DFT results

We ran rev-vdW-DF2 on the bond scission of adsorbed CH2C(O)CHC(CH)O that gives CH2C(O)CHC(C)O* and H* on ruthenium (10-11) (remark: not checked against measurements) and found that its reaction energy with each species adsorbed separately is -0.41 eV.
When cyclo[C(CH3)CH2CH2CH2CH2CH2]* + * → cyclo[C(CH3)CH2CH2CH2CH2CH]* + H* over Mo(110) is calculated with optB88-vdW//rev-vdW-DF2 (remark: not checked against measurements), the reaction energy with each species adsorbed separately is -0.73 eV.
We ran HSE06-D3(BJ)//r2SCAN+rVV10 with a CCSD(T) cluster correction on the etch step (*O)2SiF2 + HF(g) + HF(g) → (*O)SiF3 + *OH + HF(g) (HF breaking the Si-O back bond, with a second HF as the proton's relay) on amorphous SiO2 with an areal fluorine density of 4.1 atoms/nm² (reacting Si: initial d(Si-F) = 1.56, 1.58 Å, d(Si-O) = 1.60, 1.61 Å, 1.61 Å bond broken, 1.45 nm² supercell) (remark: not checked against measurements; one patch of a glass that a learned potential made; one site of one small amorphous model; the surface is metastable, as it has a lower form) and found that its E_rxn (non-interacting products minus non-interacting reactants) is -0.31 eV, its reaction energy from separated reactants to adsorbed products is -0.75 eV and its desorption energy of the gas-phase product is 0.45 eV.